With r2SCAN, we obtain for elpasolite K2LiAlF6 an electrons per atom (filled shells, K 3p) of 6.0, a band centre from the valence band top (filled shells, K 3p) of -9.04 eV, an electrons per atom (filled shells, Al 3p) of 0.5, a band centre from the valence band top (filled shells, Al 3p) of -2.78 eV, an electrons per atom (filled shells, F 2p) of 5.8 and a band centre from the valence band top (filled shells, F 2p) of -1.39 eV. Calculations on TaMoB2 (Amm2, #38) with r2SCAN yield a colour CIELAB (L*) of 77, a colour CIELAB (a*) of 0.00, a colour CIELAB (b*) of 6 and a colour CIELAB (C*) of 6. With r2SCAN+rVV10, we obtain for RbIBr (I4/mmm, #139) a theoretical band gap of 2.14 eV. With r2SCAN+rVV10, we obtain for C15H11N5O (P-1, #2) an electron effective mass of 11.00 m_e. With r2SCAN+rVV10, we obtain for Cs2SrTa6Cl18 (R-3) a mean Bader basin volume (Cs) of 35.2 Å³, a mean Bader basin volume (Sr) of 18.9 Å³, a mean Bader basin volume (Ta) of 13.7 Å³ and a mean Bader basin volume (Cl) of 27.8 Å³. Calculations on Pr3Si2S8I (C2/c, #15) with r2SCAN yield a hole mass (at 15° from the normal to the bc plane) of 0.68 m_e, a hole mass (at 15° from c) of 2.9 m_e and a hole mass (along b) of 3.2 m_e. Calculations on Sr2LaRuO6 (P21/c, #14) with r2SCAN yield a formation energy of -2.63 eV/atom. With r2SCAN, we obtain for Ag3Au2Zn9 (C2/m, #12) a volume of 15.8 Å³/atom. Calculations on C10H20O2Si (P-1, #2) with r2SCAN+rVV10 shifted to the HSE06 gap yield a refractive index at long wavelengths of 1.61, an electronic permittivity of 2.59, a refractive index at 589 nm of 1.62, a birefringence at long wavelengths of 0.018, a birefringence at 589 nm of 0.019 and a Abbe number of 67. Calculations on CsBaNpBr6 (P-31c, #163) with r2SCAN+U yield an other spins edge below the valence band top of 1.56 eV and an other spins edge above the conduction band bottom of 0.84 eV. With r2SCAN, we obtain for Hf2Ru3Sn (P4/mmm, #123) an interband ε2 (3 eV) of 20 and an interband ε2 (5 eV) of 12. With r2SCAN, we obtain for NaVOF4·H2O (Pna21, #33) a quadrupole coupling size (V) of 2.27 MHz and a highest NQR line (V) of 0.483 MHz. With r2SCAN, we obtain for LiLaTiO4 (P4/nmm) a quadrupole coupling size (La) of 68.3 MHz, a highest NQR line (La) of 14.6 MHz, a field gradient Vzz (Ti) of 3.06 ×10²¹ V/m², a field gradient's asymmetry (Ti) of 0.00, a quadrupole coupling size (Ti) of 18.3 MHz and a highest NQR line (Ti) of 3.91 MHz. With r2SCAN+rVV10, we obtain for CeCuBr6 (C2/m, #12) a formation energy of -1.19 eV/atom. With r2SCAN, we obtain for SrIrF6 (C2/m, #12) a volume of 13.3 Å³/atom. Calculations on Cs2PbGeBr6 (Fm-3m, #225) with r2SCAN+rVV10 yield a mean Bader basin volume (Cs) of 42.2 Å³, a mean Bader basin volume (Pb) of 23.8 Å³, a mean Bader basin volume (Ge) of 16.6 Å³ and a mean Bader basin volume (Br) of 40.2 Å³. Calculations on Sc6Ga2C (P4/mmm, #123) with r2SCAN yield a nearest neighbours (Sc–C) of 2.20 Å and a nearest neighbours (Sc–Ga) of 3.11 Å. With r2SCAN, we obtain for Ca3YIn4 (P4/mmm, #123) an elastic constant (C11) of 57.1 GPa, an elastic constant (C12) of 34.4 GPa, an elastic constant (C13) of 37.0 GPa, an elastic constant (C33) of 52.1 GPa, an elastic constant (C44) of 42.2 GPa and an elastic constant (C66) of 43.7 GPa. Calculations on KSmP4O12 (C2/c, #15) with r2SCAN yield a formation energy of -2.66 eV/atom. With r2SCAN, we obtain for Ti2NbNi (P4/mmm, #123) a colour CIELAB (L*) of 80, a colour CIELAB (a*) of 3, a colour CIELAB (b*) of 5 and a colour CIELAB (C*) of 6. Calculations on YZr5N4 (C2/m) with r2SCAN yield a unscreened plasma energy of free electrons of 3.13 eV, a least unscreened plasma energy over polarisations of 2.19 eV, a lowest plasmon of 15.13 eV, a plasmonic quality −ε1/ε2 at 633 nm of 0.01, a sunlight absorbed by an opaque piece of 47 % and a daylight through a 10 nm film of 29 %. With r2SCAN+rVV10, we obtain for RbK2P (Fm-3m, #225) an energy above hull of 4 meV/atom, a cohesive energy of 1.90 eV/atom and a density of 2.61 g/cm³. Calculations on SrMn(PO4)2 (C2/m, #12) with r2SCAN+U yield an elastic constant (C44) of 61.2 GPa, an elastic constant (C55) of 49.6 GPa, an elastic constant (C66) of 63.0 GPa, an elastic constant (C15) of -20.0 GPa, an elastic constant (C25) of -20.6 GPa and an elastic constant (C35) of -14.8 GPa. With r2SCAN+U, we obtain for Li2CoCr2O6 (C2/m, #12) a plasma frequency of 1.11 eV, a rms Fermi velocity of 1.44 ×10⁵ m/s, a resistivity times mean free path of 63.4 ×10⁻¹⁶ Ω m², a lowest plasma frequency of 0.42 eV, a highest plasma frequency of 1.78 eV and a resistivity times mean free path along best axis of 24.7 ×10⁻¹⁶ Ω m².